Relaxed structures from a DFT study of Ti on Ga's site at the As core of the 30° Shockley partial in GaAs (F-43m)

They can include metastable forms and reference structures, such as a clean host or a free molecule. Learned potentials proposed many of the starting structures, and made any amorphous part.

The defect in the dipole's cell (As288Ga287Ti, charge +1), relaxed in r2SCAN:
576
Lattice="21.4436 -19.6645 0.9696 20.3312 19.6645 -0.8532 0 0 16.0337" pbc="T T T"
As 12.496 9.414 -0.363
Ga 28.724 10.221 -0.287
As 17.2 6.135 -0.182
As 24.154 6.12 -0.151
Ga 26.461 6.934 -0.205
As 19.491 9.394 -0.163
As 26.428 9.386 -0.21
Ga 14.834 10.22 -0.234
Ga 21.809 10.205 -0.158
As 14.857 12.678 -0.207
Ga 24.114 13.472 -0.153
As 21.916 2.85 -0.068
Ga 17.265 3.687 -0.106
Ga 24.223 3.668 -0.096
Ga 19.524 6.943 -0.149
As 21.805 12.66 -0.124
Ga 17.189 13.489 -0.134
As 24.131 15.927 -0.08
Ga 22.03 0.398 0.05
As 17.251 15.944 -0.049
Ga 19.581 16.777 -0.023
Ga 15.215 0.416 0.07
As 17.562 -3.685 0.218
Ga 26.862 -2.859 0.237
As 12.959 -0.432 0.169
Ga 12.981 -2.908 0.307
As 31.643 -3.586 0.394
Ga 10.729 -6.307 0.473
Ga 31.623 -6.066 0.493
As 10.755 -3.894 0.48
As 8.392 -7.008 0.594
Ga 6.094 -2.915 0.712
As 6.123 -0.436 0.834
Ga 34 -2.806 0.859
Ga 3.885 0.435 0.954
As 41.222 -0.424 1.094
Ga 38.931 0.412 1.156
As 4.182 2.88 1.187
Ga 6.517 3.691 1.216
As 34.161 -0.365 1.277
As 6.618 6.143 1.36
Ga 34.489 3.747 1.505
As 34.526 6.19 1.535
Ga 8.951 6.954 1.514
Ga 11.329 10.257 1.613
As 11.394 2.858 1.721
As 32.191 2.995 1.676
As 13.695 6.14 1.718
Ga 29.91 6.993 1.671
As 29.892 9.434 1.693
As 9.572 -0.619 1.762
Ga 13.774 3.691 1.822
As 27.624 6.132 1.79
Ga 16.034 6.952 1.809
As 16.005 9.405 1.784
As 22.964 9.388 1.842
Ga 18.333 10.215 1.839
Ga 25.274 10.199 1.803
As 25.263 12.651 1.833
As 18.439 2.856 1.916
As 25.385 2.853 1.912
Ga 20.754 3.671 1.924
Ga 27.682 3.676 1.851
As 20.685 6.123 1.864
Ga 22.999 6.935 1.854
As 18.341 12.67 1.873
Ga 20.661 13.486 1.891
As 30.043 -0.41 1.957
Ga 25.524 0.401 2.011
As 20.708 15.942 1.974
Ga 23.023 16.77 1.955
As 16.282 -0.416 2.123
As 23.222 -0.421 2.051
Ga 11.75 0.396 2.119
Ga 18.582 0.407 2.077
As 18.728 -16.789 2.206
Ga 21.037 -15.956 2.172
As 21.102 -13.502 2.248
As 21.044 -3.686 2.195
Ga 16.413 -2.87 2.224
Ga 23.357 -2.871 2.194
Ga 16.496 -12.668 2.311
Ga 23.418 -12.681 2.256
As 16.501 -10.218 2.336
As 23.445 -10.226 2.287
Ga 18.809 -9.405 2.291
Ga 25.767 -9.41 2.328
As 18.789 -6.952 2.277
As 25.765 -6.956 2.305
Ga 21.1 -6.138 2.259
As 14.118 -3.702 2.317
As 28.053 -3.68 2.285
Ga 30.374 -2.822 2.32
Ga 14.155 -6.159 2.357
Ga 28.09 -6.134 2.377
Ga 9.555 -3.015 2.411
Ga 32.169 0.655 2.377
As 30.443 -10.245 2.478
Ga 11.876 -9.443 2.467
As 11.862 -6.999 2.498
As 32.793 -6.934 2.535
Ga 7.234 -6.206 2.613
As 7.249 -3.758 2.664
Ga 7.465 0.381 2.721
Ga 35.137 -6.149 2.756
As 35.19 -3.692 2.841
Ga 37.546 -2.89 2.935
As 2.829 -0.427 2.97
Ga 0.544 0.419 3.031
As 37.789 -0.437 3.143
Ga 35.507 0.366 3.24
As 7.78 2.82 3.197
As 35.616 2.855 3.459
As 10.174 6.061 3.549
Ga 33.379 6.989 3.56
As 12.497 9.413 3.65
Ti 10.128 3.57 3.698
Ga 31.084 3.847 3.689
As 31.051 6.262 3.679
Ga 12.528 6.947 3.703
Ga 28.738 10.22 3.718
As 28.843 2.859 3.843
As 17.198 6.127 3.83
Ga 26.468 6.945 3.8
As 19.495 9.395 3.845
As 26.434 9.397 3.797
Ga 14.838 10.223 3.778
As 14.847 12.684 3.805
As 14.943 2.85 3.86
As 21.922 2.852 3.937
Ga 17.273 3.675 3.902
Ga 24.225 3.669 3.911
As 24.163 6.123 3.855
Ga 19.523 6.941 3.861
Ga 21.813 10.21 3.85
As 21.819 12.667 3.883
Ga 17.181 13.489 3.881
Ga 24.133 13.485 3.855
As 24.182 15.946 3.926
Ga 22.067 0.402 4.047
Ga 28.914 0.378 3.982
As 17.233 15.944 3.972
Ga 19.56 16.774 3.992
As 19.771 -0.418 4.07
As 26.629 -0.424 4.06
Ga 15.07 0.403 4.1
As 22.179 -16.784 4.171
Ga 17.576 -15.963 4.229
Ga 24.503 -15.948 4.18
As 17.58 -3.69 4.224
As 24.531 -3.692 4.222
Ga 19.882 -2.87 4.19
As 12.741 -0.44 4.223
As 17.637 -13.504 4.297
As 24.577 -13.495 4.264
Ga 19.945 -12.682 4.262
Ga 26.903 -12.676 4.325
As 19.962 -10.226 4.292
As 26.945 -10.219 4.347
Ga 22.277 -9.409 4.288
As 15.327 -6.963 4.345
As 22.264 -6.955 4.272
Ga 17.631 -6.143 4.283
Ga 24.583 -6.144 4.295
Ga 12.942 -2.896 4.313
Ga 26.849 -2.868 4.254
As 13.049 -10.24 4.438
Ga 15.348 -9.412 4.352
As 29.298 -6.933 4.408
As 31.66 -3.584 4.399
Ga 29.277 -9.403 4.457
Ga 10.671 -6.147 4.489
Ga 31.629 -6.065 4.5
As 10.637 -3.663 4.503
As 8.384 -6.994 4.602
Ga 6.17 -2.908 4.716
As 6.417 -0.436 4.813
Ga 34.04 -2.845 4.852
Ga 4.088 0.413 4.93
Ga 32.256 0.65 4.859
As 41.15 -0.425 5.125
Ga 38.862 0.415 5.199
As 4.257 2.872 5.188
As 34.379 -0.431 5.271
Ga 6.6 3.693 5.256
As 6.647 6.149 5.354
Ga 34.51 3.753 5.482
As 34.534 6.193 5.543
As 32.228 2.975 5.637
Ga 8.988 6.929 5.56
Ga 11.334 10.261 5.629
As 11.435 2.745 5.732
As 13.688 6.115 5.744
Ga 29.904 7.003 5.71
As 29.89 9.44 5.714
Ga 13.775 3.656 5.842
Ga 27.673 3.681 5.829
As 27.619 6.137 5.799
Ga 16.025 6.942 5.818
As 16.003 9.398 5.793
Ga 18.333 10.21 5.846
Ga 25.273 10.195 5.813
As 25.259 12.646 5.848
As 30.245 -0.353 5.949
As 18.447 2.856 5.925
As 25.377 2.853 5.922
Ga 20.759 3.672 5.932
As 20.688 6.123 5.871
Ga 23.001 6.934 5.859
As 22.964 9.386 5.85
As 18.345 12.665 5.878
Ga 20.666 13.486 5.895
Ga 23.033 16.78 5.947
Ga 18.603 0.407 6.049
As 20.718 15.943 5.971
As 16.311 -0.424 6.072
As 23.195 -0.424 6.08
Ga 25.486 0.4 6.05
As 18.714 -16.786 6.219
Ga 21.028 -15.953 6.185
As 21.041 -3.687 6.21
Ga 16.415 -2.877 6.218
Ga 23.352 -2.873 6.207
As 21.098 -13.498 6.259
Ga 16.502 -12.665 6.317
Ga 23.414 -12.673 6.268
As 16.502 -10.215 6.349
As 23.446 -10.219 6.296
Ga 18.809 -9.403 6.303
Ga 25.77 -9.403 6.341
As 18.786 -6.951 6.292
As 25.774 -6.947 6.314
Ga 21.098 -6.139 6.271
As 14.123 -3.712 6.297
As 28.076 -3.661 6.289
Ga 30.402 -2.785 6.318
Ga 11.652 0.34 6.317
Ga 11.876 -9.447 6.442
As 11.865 -7.004 6.439
Ga 14.162 -6.167 6.352
Ga 28.102 -6.121 6.384
As 30.458 -10.261 6.48
As 32.791 -6.931 6.545
Ga 7.229 -6.216 6.631
Ga 9.527 -3.014 6.628
As 7.227 -3.772 6.712
Ga 35.132 -6.146 6.777
As 35.175 -3.688 6.877
As 2.871 -0.416 6.907
Ga 7.358 0.435 6.942
Ga 37.526 -2.877 6.956
Ga 0.58 0.421 6.985
As 37.703 -0.417 7.198
As 9.522 -0.617 7.266
Ga 35.407 0.446 7.332
As 7.765 2.855 7.281
As 35.599 2.903 7.479
Ga 10.155 3.599 7.648
As 10.165 6.079 7.6
Ga 33.371 6.993 7.566
Ga 31.086 3.725 7.675
As 31.071 6.178 7.677
Ga 12.497 6.942 7.714
As 12.499 9.411 7.658
Ga 28.724 10.221 7.729
As 28.814 2.883 7.84
As 17.203 6.135 7.839
Ga 26.461 6.934 7.812
As 26.428 9.386 7.807
Ga 14.836 10.22 7.786
As 14.858 12.678 7.811
Ga 29.003 0.439 7.913
As 14.968 2.85 7.877
Ga 17.28 3.686 7.91
Ga 24.223 3.668 7.922
As 24.154 6.12 7.866
Ga 19.526 6.944 7.869
As 19.493 9.396 7.855
Ga 21.811 10.207 7.859
As 21.807 12.662 7.893
Ga 17.19 13.49 7.884
Ga 24.116 13.476 7.864
As 24.138 15.932 7.937
As 26.703 -0.411 8.036
As 21.917 2.85 7.951
As 17.252 15.944 7.968
Ga 19.582 16.778 7.994
As 19.728 -0.416 8.09
Ga 15.231 0.409 8.085
Ga 22.03 0.398 8.067
As 22.198 -16.783 8.163
Ga 17.577 -15.957 8.244
Ga 24.526 -15.951 8.175
As 17.563 -3.686 8.237
As 24.541 -3.684 8.228
Ga 19.868 -2.868 8.201
As 12.991 -0.472 8.197
As 17.636 -13.499 8.309
As 24.588 -13.497 8.261
Ga 19.945 -12.679 8.273
Ga 26.918 -12.688 8.33
As 19.966 -10.224 8.301
Ga 22.28 -9.406 8.298
As 22.27 -6.952 8.281
Ga 17.618 -6.14 8.295
Ga 24.59 -6.138 8.302
Ga 12.993 -2.934 8.321
Ga 26.862 -2.859 8.254
As 13.028 -10.221 8.447
As 26.95 -10.228 8.353
Ga 15.336 -9.412 8.363
As 15.312 -6.959 8.358
As 29.297 -6.942 8.413
As 31.643 -3.587 8.41
Ga 29.283 -9.416 8.464
Ga 10.73 -6.31 8.489
Ga 31.624 -6.066 8.511
As 10.758 -3.899 8.499
As 8.392 -7.008 8.611
Ga 6.1 -2.903 8.733
Ga 34 -2.806 8.876
As 6.142 -0.426 8.867
Ga 3.902 0.443 8.975
As 41.223 -0.423 9.109
Ga 38.933 0.412 9.171
As 4.221 2.885 9.213
As 34.16 -0.365 9.293
Ga 6.578 3.692 9.277
As 6.636 6.147 9.379
Ga 34.489 3.748 9.521
As 34.526 6.19 9.552
Ga 8.979 6.933 9.566
Ga 11.33 10.259 9.634
As 11.434 2.807 9.714
As 32.19 2.995 9.692
As 13.694 6.135 9.742
Ga 29.909 6.993 9.688
As 29.891 9.433 9.71
As 9.583 -0.625 9.79
Ga 13.749 3.681 9.827
As 27.623 6.132 9.807
Ga 16.025 6.951 9.826
As 16.005 9.405 9.803
Ga 25.273 10.199 9.82
As 25.263 12.651 9.85
As 18.439 2.857 9.939
As 25.384 2.853 9.93
Ga 20.753 3.672 9.943
Ga 27.682 3.676 9.868
As 20.684 6.123 9.882
Ga 22.998 6.935 9.871
As 22.964 9.388 9.859
Ga 18.331 10.215 9.856
As 18.342 12.67 9.89
Ga 20.661 13.487 9.908
As 30.043 -0.41 9.973
Ga 25.523 0.401 10.029
As 20.709 15.943 9.99
Ga 23.024 16.773 9.97
As 16.286 -0.416 10.147
As 23.221 -0.421 10.07
Ga 11.765 0.39 10.112
Ga 18.584 0.408 10.096
As 18.731 -16.788 10.22
Ga 21.042 -15.956 10.185
As 21.043 -3.685 10.213
Ga 16.412 -2.87 10.243
Ga 23.356 -2.871 10.212
As 21.105 -13.501 10.263
Ga 16.496 -12.667 10.328
Ga 23.422 -12.681 10.272
As 23.447 -10.226 10.303
Ga 18.808 -9.403 10.308
Ga 25.77 -9.411 10.345
As 18.788 -6.951 10.295
As 25.766 -6.956 10.321
Ga 21.099 -6.137 10.276
As 14.12 -3.708 10.341
As 28.054 -3.682 10.3
Ga 30.374 -2.822 10.337
As 16.5 -10.216 10.355
Ga 14.156 -6.162 10.377
Ga 28.093 -6.137 10.39
Ga 9.555 -3.016 10.429
Ga 32.169 0.656 10.394
As 30.452 -10.258 10.496
Ga 11.876 -9.444 10.484
As 11.862 -7 10.515
As 32.795 -6.932 10.551
Ga 7.233 -6.205 10.63
As 7.25 -3.759 10.683
Ga 35.137 -6.147 10.773
Ga 7.492 0.413 10.757
As 35.191 -3.691 10.857
Ga 37.546 -2.889 10.951
As 2.831 -0.425 10.983
Ga 0.546 0.42 11.046
As 37.79 -0.436 11.158
Ga 35.507 0.366 11.256
As 7.793 2.828 11.269
As 35.616 2.855 11.474
Ga 10.158 3.596 11.628
As 10.165 6.078 11.603
Ga 33.379 6.989 11.577
Ga 31.085 3.848 11.706
As 31.05 6.262 11.696
Ga 12.494 6.939 11.716
As 12.497 9.41 11.665
Ga 28.738 10.219 11.735
As 17.193 6.127 11.846
Ga 26.468 6.945 11.817
As 26.433 9.397 11.814
Ga 14.83 10.225 11.794
As 14.848 12.685 11.822
As 14.926 2.856 11.875
As 28.843 2.859 11.86
Ga 17.256 3.675 11.92
Ga 24.223 3.669 11.929
As 24.162 6.122 11.873
Ga 19.518 6.94 11.878
As 19.493 9.394 11.862
Ga 21.811 10.209 11.867
As 21.817 12.666 11.9
Ga 17.181 13.49 11.897
Ga 24.13 13.483 11.871
As 24.179 15.944 11.942
Ga 28.914 0.378 11.998
As 21.919 2.852 11.958
As 17.233 15.945 11.988
Ga 19.56 16.774 12.007
As 19.769 -0.417 12.091
As 26.629 -0.425 12.076
Ga 15.059 0.411 12.116
Ga 22.065 0.402 12.066
As 22.181 -16.783 12.183
Ga 17.576 -15.963 12.242
Ga 24.506 -15.95 12.19
As 17.578 -3.688 12.245
As 24.532 -3.693 12.239
Ga 19.881 -2.869 12.209
As 12.734 -0.433 12.234
As 17.638 -13.504 12.313
As 24.58 -13.496 12.279
Ga 19.946 -12.682 12.276
Ga 26.908 -12.679 12.339
As 19.963 -10.225 12.308
Ga 22.278 -9.409 12.303
As 22.264 -6.955 12.288
Ga 17.63 -6.141 12.302
Ga 24.585 -6.145 12.311
Ga 12.939 -2.885 12.329
Ga 26.85 -2.869 12.269
As 26.948 -10.221 12.362
Ga 15.347 -9.41 12.372
As 15.326 -6.96 12.368
As 29.299 -6.932 12.422
As 31.661 -3.583 12.415
As 13.049 -10.239 12.456
Ga 29.28 -9.402 12.469
Ga 10.671 -6.146 12.506
Ga 31.63 -6.064 12.515
As 10.637 -3.665 12.52
As 8.384 -6.996 12.619
Ga 6.166 -2.907 12.733
As 6.41 -0.441 12.823
Ga 34.041 -2.844 12.868
Ga 4.083 0.414 12.946
Ga 32.256 0.651 12.876
As 41.149 -0.425 13.138
Ga 38.861 0.415 13.214
As 4.239 2.872 13.208
As 34.38 -0.431 13.287
Ga 6.579 3.684 13.258
As 6.64 6.142 13.372
Ga 34.512 3.753 13.499
As 34.535 6.193 13.56
Ga 8.975 6.945 13.554
Ga 11.328 10.263 13.638
As 11.38 2.79 13.743
As 32.229 2.975 13.653
Ga 29.904 7.003 13.727
As 29.89 9.441 13.731
Ga 13.719 3.659 13.841
Ga 27.674 3.681 13.846
As 13.679 6.119 13.751
As 27.619 6.137 13.816
Ga 16.015 6.941 13.832
As 16 9.397 13.807
Ga 25.271 10.193 13.829
As 18.436 2.858 13.942
As 25.378 2.853 13.939
As 20.684 6.122 13.888
Ga 22.998 6.933 13.876
As 22.962 9.385 13.867
Ga 18.329 10.209 13.862
As 25.257 12.644 13.864
As 18.343 12.664 13.894
Ga 20.663 13.485 13.911
As 30.246 -0.352 13.966
Ga 20.751 3.671 13.95
As 20.714 15.941 13.987
Ga 23.028 16.776 13.962
As 16.3 -0.417 14.091
As 23.196 -0.424 14.097
Ga 18.595 0.409 14.068
Ga 25.487 0.399 14.067
As 18.711 -16.786 14.233
Ga 21.024 -15.953 14.195
As 21.041 -3.687 14.227
Ga 16.411 -2.871 14.237
Ga 23.353 -2.874 14.224
As 21.097 -13.499 14.273
Ga 16.503 -12.666 14.334
Ga 23.413 -12.673 14.279
As 23.446 -10.219 14.311
Ga 18.81 -9.404 14.319
As 18.787 -6.952 14.308
As 25.774 -6.947 14.33
Ga 21.099 -6.139 14.288
As 14.115 -3.697 14.319
As 28.076 -3.66 14.306
Ga 30.402 -2.785 14.335
Ga 11.619 0.389 14.303
As 16.503 -10.216 14.366
Ga 25.771 -9.404 14.354
Ga 14.158 -6.156 14.373
Ga 28.103 -6.12 14.398
As 30.449 -10.25 14.499
Ga 11.876 -9.445 14.46
As 11.864 -7.002 14.457
As 32.791 -6.93 14.561
Ga 7.227 -6.22 14.648
Ga 9.521 -3.014 14.642
As 7.224 -3.778 14.726
Ga 35.132 -6.144 14.792
As 35.175 -3.687 14.894
As 2.862 -0.42 14.919
Ga 7.346 0.427 14.948
Ga 37.526 -2.877 14.972
Ga 0.572 0.42 15.001
As 37.703 -0.417 15.215
As 9.512 -0.617 15.27
Ga 35.407 0.446 15.349
As 7.738 2.851 15.29
As 35.599 2.903 15.496
Ga 10.105 3.639 15.622
As 10.152 6.105 15.605
Ga 33.372 6.993 15.583
Ga 31.087 3.725 15.692
As 31.071 6.178 15.694
Ga 12.493 6.946 15.719
Ga 29.004 0.44 15.93
As 14.942 2.854 15.879
As 28.815 2.883 15.857
As 19.726 -0.417 16.105
As 26.704 -0.412 16.053
As 22.18 -16.784 16.18
Ga 24.5 -15.951 16.178
As 24.542 -3.685 16.245
Ga 19.868 -2.868 16.217
Ga 17.577 -15.958 16.261
As 17.637 -13.5 16.325
As 24.577 -13.498 16.277
Ga 19.945 -12.681 16.289
Ga 26.906 -12.689 16.333
As 19.967 -10.225 16.318
Ga 22.281 -9.407 16.314
As 22.271 -6.953 16.297
Ga 17.619 -6.14 16.311
Ga 24.59 -6.138 16.318
As 26.946 -10.228 16.37
Ga 15.336 -9.411 16.379
As 15.312 -6.957 16.374
As 29.293 -6.934 16.433
As 13.028 -10.221 16.464
Ga 29.275 -9.404 16.472
